DFT results

HSE06 on r2SCAN geometries run on a-InGaZnO₄ model prepared by cooling at 3 K/ps, O atom (bonded to 1 In, 1 Ga and 1 Zn; 3.51 Å from the defect) at interstitial H (charge -1; as a hydroxyl; nearest metals Ga at 2.6 Å, Ga at 2.6 Å, Zn at 3.1 Å, Zn at 3.1 Å and Zn at 3.2 Å) (remark: such values missed their lab check; a learned potential made the glass; metals trap two of the electrons, and in HSE06 such forms are almost never as stable as charge +1; includes a lasting rearrangement of the glass) finished: ¹⁷O quadrupole coupling constant (C_Q) = -2.33 MHz